Simulation summary

C54 NbSi₂ / GGA-PBEsol / magnetic moment 0.00 μ_B/atom
N3 Np1 Sr1 (Ibam) / r²SCAN / magnetic moment 0.00 μ_B/atom